Simulation summary

Task: estimate the LAK result for Pb7S6Te (R-3m).
Answer: energy of formation -0.7 eV/atom